Calculations on HfSnS4 (P-3m1) (+0.8% uniaxial strain along [11-20]) with rev-vdW-DF2 (remark: doubtful) yield an effective mass of electrons of 0.46 m₀.